* bare (1̄11) surface of the monoclinic polymorph of HfO₂, ordered monolayer of the amine C6H7N (R-NH2 → RNH2*, R = phenyl), 4.58 molecules/nm², 2 per cell: BEEF-vdW on rev-vdW-DF2 geometries (remark: not checked against measurements; protons moved, so the layer isn't quite the equation's product) reaction energy per molecule (from the uncoated surface and the gas, negative if favourable) -0.73 eV
* alpha-phase Al₂O₃ with a clean exposed (0001) plane, ordered monolayer of the amine C18H39N (R-NH2 → RNH2*, R = octadecyl), 3.41 molecules/nm², 2 per cell: optB88-vdW on rev-vdW-DF2 geometries (remark: not checked against measurements) reaction energy per molecule (from the uncoated surface and the gas, negative if favourable) -3.86 eV
* pristine W(110), ordered monolayer of the phosphonic acid C6H7O3P (R-PO(OH)2 → RPO3* + H2, R = phenyl), 4.04 molecules/nm², 2 per cell: r2SCAN+rVV10 on rev-vdW-DF2 geometries (remark: not checked against measurements) reaction energy per molecule (from the uncoated surface and the gas, negative if favourable) -3.96 eV, work function of the uncoated surface 5.02 eV
* bare Cu(111), ordered monolayer of the thiol C4H10S (R-SH → RS* + ½ H2, R = butyl), 5.21 molecules per nm², 2 per cell: BEEF-vdW on rev-vdW-DF2 geometries (remark: not checked against measurements; without the metal adatoms that real thiolates bind) reaction energy per molecule (from the uncoated surface and the gas, negative if favourable) -0.87 eV
* pristine Mo(110), ordered monolayer of the phosphonic acid C12H27O3P (R-PO(OH)2 → RPO3H* + ½ H2, R = dodecyl), 4.77 molecules/nm², 1 per cell: rev-vdW-DF2 (remark: not checked against measurements) reaction energy per molecule (from the uncoated surface and the gas, negative if favourable) -3.80 eV, reaction energy per area (from the uncoated surface and the gas, negative if favourable) -18.1 eV/nm², work function of the uncoated surface 4.83 eV
* anatase-type TiO₂ with a clean exposed (101) plane, ordered monolayer of the amine C18H39N (R-NH2 → RNH2*, R = octadecyl), 5.17 molecules/nm², 2 per cell: rev-vdW-DF2 (remark: not checked against measurements) reaction energy per molecule (from the uncoated surface and the gas, negative if favourable) -2.53 eV, reaction energy per area (from the uncoated surface and the gas, negative if favourable) -13.1 eV/nm²
* pristine Co(0001), ordered monolayer of the carboxylic acid C3H6O2 (R-COOH → RCOO* + ½ H2, R = ethyl), 4.76 molecules/nm², 1 per cell: r2SCAN+rVV10 on rev-vdW-DF2 geometries (remark: not checked against measurements) reaction energy per molecule (from the uncoated surface and the gas, negative if favourable) -1.24 eV, work function of the uncoated surface 5.11 eV
* bare TiN(100), ordered monolayer of the thiol C12H26S (R-SH → RS* + ½ H2, R = dodecyl), 3.74 molecules per nm², 1 per cell: BEEF-vdW on rev-vdW-DF2 geometries (remark: not checked against measurements) reaction energy per molecule (from the uncoated surface and the gas, negative if favourable) -1.36 eV, work function of the uncoated surface 3.15 eV